optB88-vdW//rev-vdW-DF2 predicts that the reaction Ru(Me-amd)(CO)2* → Ru(Me-amd)(CO)* + CO* on Ru(0001) (Me-amd: N,N'-dimethylacetamidinate) (remark: the same calculation in rev-vdW-DF2 missed its lab check) has a reaction barrier measured from the adsorbed reactant of 0.45 eV.